DFT results

B3LYP-D4/C-PCM with 12 explicit outer waters run on aqueous [LaF4(OH)(H2O)]²⁻, octahedral, singlet finished: mean bond length from La to F = 2.396 Å, mean bond length from La to hydroxide = 2.496 Å, mean bond length from La to water = 2.695 Å, number of hydrogen bonds donated to the outer waters = 3, number of hydrogen bonds accepted from the outer waters = 8